First-principles data

compound, system, theory, remark, separation between the Zn under attack and the departing O [Å], Zn(attacked)–F(molecule) distance [Å], r(F_mol···H_transferred) [Å], distance of the transferred hydrogen atom from the leaving oxygen atom [Å]
InGaZnO4 (amorphous), "reaction Zn-O + HF → Zn-F + H-O of one molecule with one Zn-O bond, at one 1.99 Å bond picked for a low product, with the attacked Zn bonded to 4 O, and the leaving O to 1 Ga, 1 Zn and 1 In at angles of 100° and 116° to the bond, in the product", r2SCAN+rVV10, a learned potential made the glass; other bonds change too; the molecule falls apart with no barrier, 3.37, 1.97, 1.50, 0.98